Crystal, Space group, Case, Functional, Remark, Result
monoclinic In2GaI5, #8, -, r²SCAN+rVV10, -, magnitude of CQ(Ga) 6.54 MHz; maximum gallium nuclear quadrupole resonance (NQR) frequency 3.45 MHz
tetragonal Pd7InP2, #139, -, r2SCAN, -, real part of the dielectric constant at a wavelength of 633 nm -7.3; ε″(633 nm) 21
Li2CeNdO2Te2, P4mm, -, r²SCAN shifted to the HSE06 gap, 4f levels left out, computed absorption onset energy minus bandgap 0.20 eV; direct absorption edge (α = 10 μm⁻¹) 5.13 eV; direct-transition absorption coefficient α(589 nm) 0.00 per μm; ideal PCE at 0.5 μm absorber thickness (direct transitions only) 3.9 %
orthorhombic SrAu5Al2, #71, -, r2SCAN, -, Sr 4d PDOS at EF (states/eV/Sr atom) 0.42; Au 5d PDOS at EF (states/eV/Au atom) 0.078; Al 3p PDOS at EF (states/eV/Al atom) 0.46
tetragonal Mg3Zn2Sn, #123, -, r2SCAN, -, average Bader volume of Mg 6.8 Å3; average Bader volume of Zn 29.5 Å3; average Bader volume of Sn 37.0 Å3
SrAgIrF6, P-31c, 193Ir Mössbauer spectrum, r2SCAN, -, isomer shift at Ir nuclei with respect to a metallic Ir absorber -2.70 mm/s
PbCdF6, P-31c, -, r2SCAN, -, E_form -2.24 eV atom⁻¹
monoclinic La3Ga4Ge4, #10, -, r2SCAN, "metallic, and in good metals electrons carry most of the heat", "B/G ratio 1.34; longitudinal sound velocity 4.64 km s⁻¹; shear sound velocity 2.83 km s⁻¹; mean sound velocity vm 3.13 km s⁻¹; Debye temperature θD 325 K; κL,min 0.70 W/mK"
monoclinic SrMoO3(HAsO4)·H2O, #15, -, r2SCAN, -, average Bader volume of Sr 17.4 Å3; average Bader volume of Mo 9.4 Å3; average Bader volume of H 2.2 Å3; average Bader volume of As 7.3 Å3; average Bader volume of O 16.0 Å3
Y3Pd12Ag, P4/mmm, -, r2SCAN, -, plasma frequency ωp 3.64 eV; root mean square (RMS) electron velocity on the Fermi surface 3.55 ×10⁵ m/s; ρλ 17.2 ×10⁻¹⁶ Ω m²; minimum plasma energy ħω_p 2.54 eV; largest intraband plasma frequency 4.08 eV; product of resistivity and electron mean free path along the most favourable axis 14.5 ×10⁻¹⁶ Ω m²
triclinic RbNaSiS3, #2, -, r²SCAN+rVV10, -, mh* at 20° from [10−1] 4.2 mₑ; hole effective mass at 19° from the normal to the ac plane 7.2 mₑ; mh* at 15° from [101] 12 mₑ
tetragonal Y2Pt3GaSi4, #115, -, r2SCAN, "metallic, and in good metals electrons carry most of the heat", "longitudinal sound velocity 4.71 km s⁻¹; shear sound velocity 2.09 km s⁻¹; mean sound velocity vm 2.36 km s⁻¹; Debye temperature θD 272 K; κL,min 0.74 W/mK"
monoclinic Tl3TbEr2Se6, #12, -, r²SCAN+rVV10, -, "occupation n_6s per Tl atom 1.9; thallium 6s band centre (filled states only, valence band top at zero) -5.02 eV; occupation n_6p per Tl atom 0.9; occupation n_5d per Tb atom 1.8; occupation n_5d per Er atom 1.8; occupation n_4p per Se atom 4.6"
tetragonal Ba2InO3Br, #129, -, HSE06, -, computed minimum direct band gap 3.80 eV; computed SOC-corrected band gap 3.27 eV
tetragonal Ba2In2O5, #121, -, r2SCAN, -, formation energy relative to the convex hull 71 meV atom⁻¹; energy of cohesion 4.81 eV atom⁻¹; mass per unit volume 6.20 g/cm^3
cubic K2BiPuO6, #225, -, r2SCAN, -, magnetic moment 0.00 μ_B/atom
orthorhombic IrIn2Sn, #63, -, r2SCAN, -, interband ε2 at 0.5 eV 26; interband ε2 at 0.75 eV 37; interband ε2 at 1 eV 52; interband ε2 at 1.25 eV 37; interband ε2 at 1.5 eV 31; interband ε2 at 2 eV 25
CaZnGa3, I4mm, -, r2SCAN, -, Ca 3d PDOS at EF (states/eV/Ca atom) 0.18; Zn 3d PDOS at EF (states/eV/Zn atom) 0.008; Ga 4s PDOS at EF (states/eV/Ga atom) 0.039; Ga 4p PDOS at EF (states/eV/Ga atom) 0.18
monoclinic C15H18Cl2S2, #15, -, r²SCAN+rVV10, -, "valence-band hole effective mass at an angle of 11° to a 7.0 mₑ; b-axis hole mass mh,b 7.5 mₑ; hole effective mass at 11° from the c* axis 30 mₑ"
tetragonal TiNiRh4Zn2, #123, -, r2SCAN, -, mean atoms-in-molecules (AIM) charge on Ti 1.56 e; mean atoms-in-molecules (AIM) charge on Ni 0.27 e; mean atoms-in-molecules (AIM) charge on Rh -0.64 e; mean atoms-in-molecules (AIM) charge on Zn 0.36 e
monoclinic CaFeSiO5, #15, -, r²SCAN+U, -, average spin moment ms per Fe site including the moments it induces 4 μB
rhombohedral Na4Y3CrS8, #166, -, r²SCAN shifted to the HSE06 gap, -, ordinary refractive index at 589 nm 2.51; RI at 589 nm (along c) 2.31
rhombohedral KRuCl6, #148, -, r²SCAN+rVV10, -, E_form -1.14 eV atom⁻¹
NpH2F4, P2/m, -, r²SCAN+rVV10 shifted to the HSE06 gap, -, direct absorption edge (α = 1 μm⁻¹) 3.81 eV; computed absorption onset energy minus bandgap 0.29 eV; direct absorption edge (α = 10 μm⁻¹) 4.11 eV; direct-transition absorption coefficient α(589 nm) 0.00 per μm; ideal PCE at 0.5 μm absorber thickness (direct transitions only) 0.4 %
trigonal RbTlInCl6, #149, -, r²SCAN+rVV10, -, "indium 5s band centre (filled states only, valence band top at zero) -7.34 eV; occupation n_5p per In atom 1.4; occupation n_3p per Cl atom 5.5; chlorine 3p band centre (filled states only, valence band top at zero) -2.74 eV"
C24H32CuN8O4S2, P-1, -, r²SCAN+rVV10, -, "electron density-of-states effective mass 9.6 mₑ; conduction-band effective DOS at 300 K 7.5e+20 per cm³; ΔE to next CB (same spin) 1.33 eV; energy separation to the opposite-spin conduction band minimum 1.34 eV; hole effective mass 11 mₑ; m*_DOS,h 6.9 mₑ"
Mg2PdZn, Cmcm, -, r2SCAN, -, occupation n_4d per Pd atom 9.7; EF-referenced center of mass of the occupied Pd 4d partial DOS -3.30 eV; occupation n_3d per Zn atom 10; EF-referenced center of mass of the occupied Zn 3d partial DOS -7.50 eV
C12H12I3N2Sb, P-1, -, r²SCAN+rVV10, -, "electron density-of-states effective mass 3.3 mₑ; conduction-band effective DOS at 300 K 1.5e+20 per cm³; energy separation to the next conduction band 0.03 eV; hole effective mass 4.2 mₑ; m*_DOS,h 3.6 mₑ; effective density of states for holes at T = 300 K 1.7e+20 per cm³"
rhombohedral HfP, #160, -, r2SCAN, -, C_abs/V of a small sphere in water (400–700 nm) 14 μm²/μm³; C_abs/V of a small sphere in water (700–1350 nm) 4.5 μm²/μm³
Pt2CuZn6, C2/m, -, r2SCAN, -, interband ε2 at 3 eV 11; interband ε2 at 5 eV 7.6
tetragonal RhIr5, #123, -, r2SCAN, -, bulk resistivity times mean free path along the axis where the product is largest 4.89 ×10⁻¹⁶ Ω m²
trigonal GdInTeO6, #149, -, r2SCAN, -, E_form -2.11 eV atom⁻¹